PET-OMat-S (machine-learned potential) run on FeCoPtPdNi8 (Pm, no. 6) finished: V/N = 12 A^3/atom
PET-OMat-S (machine-learned potential) run on LiYAlSi2 (Imm2, no. 44) finished: V/N = 19 A^3/atom